formula; space group; functional; result
Ca₂NiIr₄P₃; No. 115; r2SCAN meta-GGA; "minimum Ir–P interatomic distance 2.25 angstrom; minimum Ni–Ir interatomic distance 2.38 angstrom; minimum Ca–Ir interatomic distance 3.07 angstrom"
ThAu₂Si₂; No. 139; r2SCAN meta-GGA; "d_NN(Si–Si) 2.31 angstrom; minimum Au–Si interatomic distance 2.57 angstrom; minimum Th–Si interatomic distance 3.29 angstrom"
C₁₄H₁₁NO₄; No. 15; r2SCAN+rVV10; "minimum H–O interatomic distance 1.01 angstrom; minimum H–N interatomic distance 1.02 angstrom; minimum C–H interatomic distance 1.08 angstrom; minimum C–O interatomic distance 1.24 angstrom; d_NN(C–C) 1.38 angstrom; minimum C–N interatomic distance 1.38 angstrom"
Co₂(CO₃)Cl₂; No. 11; r2SCAN+U+rVV10; "minimum C–O interatomic distance 1.29 angstrom; minimum Co–O interatomic distance 2.05 angstrom; minimum Co–Cl interatomic distance 2.17 angstrom"
HfTa₂Al₄; No. 139; r2SCAN meta-GGA; "d_NN(Al–Al) 2.61 angstrom; d_NN(Ta–Ta) 2.70 angstrom; minimum Hf–Al interatomic distance 2.89 angstrom"
CaBiCr₂O₈; No. 22; r2SCAN+U; "minimum Cr–O interatomic distance 1.66 angstrom; minimum Bi–O interatomic distance 2.37 angstrom; minimum Ca–O interatomic distance 2.39 angstrom"
ScWFe₄; No. 216; r2SCAN meta-GGA; "d_NN(Fe–Fe) 2.43 angstrom; minimum Sc–Fe interatomic distance 2.85 angstrom; minimum W–Fe interatomic distance 2.85 angstrom"
RaRe2O6; Cmmm; r2SCAN meta-GGA; "minimum Re–O interatomic distance 1.89 angstrom; minimum Ra–O interatomic distance 2.66 angstrom"
Ni₂AuAl; No. 59; r2SCAN meta-GGA; "minimum Ni–Al interatomic distance 2.51 angstrom; minimum Ni–Au interatomic distance 2.60 angstrom"
BaMgAg₂Zn; No. 44; r2SCAN meta-GGA; "minimum Ag–Zn interatomic distance 2.71 angstrom; minimum Mg–Zn interatomic distance 2.81 angstrom; minimum Ba–Ag interatomic distance 3.43 angstrom"
CuZnSb₂; No. 38; r2SCAN meta-GGA; "minimum Cu–Zn interatomic distance 2.55 angstrom; minimum Cu–Sb interatomic distance 2.67 angstrom; minimum Zn–Sb interatomic distance 2.68 angstrom"
Sr2Ti2O5; Cmmm; r2SCAN+U; "minimum Ti–O interatomic distance 1.95 angstrom; minimum Sr–O interatomic distance 2.62 angstrom"
Cs₃Ag₂PuCl₈; No. 12; r2SCAN+U; "minimum Ag–Cl interatomic distance 2.39 angstrom; minimum Pu–Cl interatomic distance 2.70 angstrom; minimum Cs–Cl interatomic distance 3.24 angstrom"
Pd₆Bi₂Te; No. 71; r2SCAN meta-GGA; "minimum Pd–Te interatomic distance 2.72 angstrom; minimum Pd–Bi interatomic distance 2.75 angstrom"
FePd₁₄Au; No. 38; r2SCAN meta-GGA; "minimum Fe–Pd interatomic distance 2.72 angstrom; d_NN(Pd–Pd) 2.73 angstrom; minimum Pd–Au interatomic distance 2.75 angstrom"
CaLa₂N; No. 164; r2SCAN+rVV10; "minimum La–N interatomic distance 2.58 angstrom; d_NN(Ca–Ca) 3.75 angstrom"
BiCuIO₆; No. 15; r2SCAN meta-GGA; "minimum I–O interatomic distance 1.86 angstrom; minimum Cu–O interatomic distance 1.98 angstrom; minimum Bi–O interatomic distance 2.34 angstrom"
C₂₀H₁₆N₄O₁₆Pr₂; No. 2; r2SCAN+rVV10; minimum Pr–O interatomic distance 2.43 angstrom
Co₃Ta₂S₈; No. 55; r2SCAN meta-GGA; "minimum Co–S interatomic distance 2.21 angstrom; minimum Ta–S interatomic distance 2.42 angstrom"
Sc₂NiIr; No. 225; r2SCAN meta-GGA; "minimum Sc–Ir interatomic distance 2.76 angstrom; minimum Sc–Ni interatomic distance 2.76 angstrom"
ZrNi₄Cd; No. 216; r2SCAN meta-GGA; "d_NN(Ni–Ni) 2.41 angstrom; minimum Ni–Cd interatomic distance 2.83 angstrom; minimum Zr–Ni interatomic distance 2.83 angstrom"
Ba3Cu2PuO9; C2/m; r2SCAN+U; "minimum Cu–O interatomic distance 1.95 angstrom; minimum Pu–O interatomic distance 1.95 angstrom; minimum Ba–O interatomic distance 2.70 angstrom"
C16H26O2S2; P-1; r2SCAN+rVV10; "minimum C–H interatomic distance 1.09 angstrom; d_NN(C–C) 1.39 angstrom; minimum O–S interatomic distance 1.50 angstrom"
In₂SiClF₅; No. 107; r2SCAN meta-GGA; "minimum Si–F interatomic distance 1.67 angstrom; minimum Si–Cl interatomic distance 2.36 angstrom; minimum In–F interatomic distance 3.04 angstrom"